First-principles data

- model of the nitrided Si(001)–SiO$_{2}$ interface, Si atom (bonded to 1 N at 1.85 Å and 3 Si at 2.33 to 2.45 Å; bonded to the added N; 2.4 Å into the Si from the interface) at a Si dangling bond (backed by three Si) with N in place of the Si (charge 0; 1.8 Å into the Si from the interface) in a stack: HSE06 (remark: one small model of the interface) ground-state intrinsic atomic orbital charge q$_{IAO}$ of Si 0.35 e